Simulation summary

Compound, Symmetry, Case, Theory, Remark, Result, experiment
CrBiBPTe₆, "Pca2₁, No. 29", -, r²SCAN+rVV10, -, net spin moment 0.00 Bohr magnetons per atom, -
ordered Rb₀.₅Li₀.₅NO₃, "R3̄, No. 148", -, DFT (r2SCAN), -, ΔEf -1.02 eV atom⁻¹, -
RbBi3S5, Pnma, -, derived from G0W0@HSE06, -, one-shot GW bandgap correction ΔEg on top of HSE06 0.24 eV, -
RbOCN(102) surface, "Pbcm, No. 57", -, r²SCAN+rVV10, -, specific surface energy 0.28 J/m2, -
Al₂Fe₂Ge, "I4/mmm, No. 139", -, DFT (r2SCAN), -, bulk elastic modulus 119 GPa, -
B4O5S, C2, -, diffusion Monte Carlo on cohesion (with LDA's fixed nodes), -, DMC cohesive energy 6.32 eV atom⁻¹, -
In₂Ge₂Te(112) surface, "I4₁/amd, No. 141", -, r²SCAN+rVV10, -, specific surface energy 0.62 J/m2, -
BeReN3, C2/m, -, DFT (r2SCAN), -, atomic volume 22.7 Å3/atom, -
Ni₅Ca₃, "P6₃/mmc, No. 194", -, DFT (r2SCAN), -, ρ 5.12 g/cc; energy above the convex hull of competing phases 52 meV per atom; crystal binding energy relative to isolated atoms 3.76 eV atom⁻¹; electronic density of states at the Fermi level N(EF) 0.61 per eV per atom, -
Na2Sn2Se3, Cc, start: r²SCAN, G0W0@r²SCAN, -, smallest direct energy gap from single-shot GW with r²SCAN orbitals and eigenvalues 2.51 eV; r2SCAN-based G0W0 direct–fundamental gap difference 0.15 eV, -
TiC, "P6₃/mmc, No. 194", -, DFT (r2SCAN), -, net spin moment 0.00 Bohr magnetons per atom, -
Mg4W2O9, C2/c, -, r²SCAN+U, -, atomic volume 10.7 Å3/atom, -
WPtCl₆, "C2/m, No. 12", -, r²SCAN+rVV10, -, ΔEf -0.90 eV atom⁻¹, -
Ti₄Si, "Fmmm, No. 69", -, DFT (r2SCAN), -, ΔEf -0.39 eV atom⁻¹, -
Cu5O4, Cmmm, -, r²SCAN+U, -, ρ 6.27 g/cc; energy above the convex hull of competing phases 56 meV per atom, -
CrCoP, P-62m, -, DFT (r2SCAN), -, largest atomic magnetic moment 2.67 μB; μ0M 0.00 T; spin polarization ratio at the Fermi energy (absolute value) 0.00 %; E(lowest non-FM order) − E(FM) -36 meV per magnetic atom, -
HfAuBiTe₄, "P6₃mc, No. 186", -, r²SCAN+rVV10, -, ΔEf -0.41 eV atom⁻¹, -
Nb₈TiCrO₇, "P4/mmm, No. 123", -, DFT (r2SCAN), the magnetic order is undecided, net spin moment 0.00 Bohr magnetons per atom, -
Al₃Fe₄Mn, "I4/mmm, No. 139", -, DFT (r2SCAN), -, ρ 5.92 g/cc; energy above the convex hull of competing phases 132 meV per atom; crystal binding energy relative to isolated atoms 4.20 eV atom⁻¹; electronic density of states at the Fermi level N(EF) 0.53 per eV per atom, -
Cu₃Li₇Na₄SiTe₉, "C222₁, No. 20", -, HSEsol, -, net spin moment 0.00 Bohr magnetons per atom, -
Ge2TaSe4, P-3m1, -, r²SCAN+rVV10, -, ρ 6.64 g/cc; energy above the convex hull of competing phases 28 meV per atom; crystal binding energy relative to isolated atoms 4.41 eV atom⁻¹; electronic density of states at the Fermi level N(EF) 0.22 per eV per atom, -
ordered FeGa₀.₂₅Al₀.₇₅, "Im3̄m, No. 229", "u: 7.4, j: 0.92, double counting: fixed, bands: pbesol, kelvin: 600", "PBEsol+DMFT at 600 K with U = 7.4 eV, J = 0.92 eV and a fixed double counting", -, "magnetic-ion character at the poorer band edge in DMFT, set to 0 if gapless or if a wide band determines the gap 0.00 %", -
NiTh₂C₂, "I4/mmm, No. 139", -, DFT (r2SCAN), -, shear modulus 55 GPa; modulus of elasticity in tension 145 GPa, -
tetragonal SrC₂, "I4/mmm, No. 139", -, DFT (r2SCAN), -, ΔEf -0.14 eV atom⁻¹, "formation enthalpy = -84.5 kJ/mol (tetragonal, 298 K)"
Bi4Se5, C2/m, -, r²SCAN+rVV10, -, ΔEf -0.24 eV atom⁻¹, -
CoFe₄B₃(211) surface, "I4/mcm, No. 140", -, DFT-PBEsol, -, specific surface energy 3.29 J/m2, -
SrO₂(013̄) surface, "P1, No. 1", -, DFT (r2SCAN), may be polar, specific surface energy 0.41 J/m2, -
Pd₃CoS(112̄0) surface, "R3̄c, No. 167", -, DFT (r2SCAN), -, work function Φ 5.01 eV, -
Cu₂O₃, "P2/c, No. 13", -, r²SCAN+U, -, E(lowest non-altermagnetic order) − E(lowest altermagnetic order) -5.9 meV per magnetic atom, -
trigonal Cs₃Sb₂Br₉, "P3̄m1, No. 164", -, r²SCANh, -, net spin moment 0.00 Bohr magnetons per atom, -
TiO₂, "C2/c, No. 15", -, hybrid DFT (HSE06), -, calculated smallest direct gap 5.23 eV, "TiO2 (anatase, I41/amd): smallest direct gap = 3.5 eV"
Ti₂Sc₂N₃, "C2/m, No. 12", -, DFT (r2SCAN), -, net spin moment 0.00 Bohr magnetons per atom, -